Calculated properties

rev-vdW-DF2 gives NH2* on F-precovered Mo(110), 7.1 F nm⁻² (A = 1.12 nm²) a shortest N–Mo bond length between adsorbate and surface of 2.12 Å and an adsorbate N–H bond length of 1.02 Å.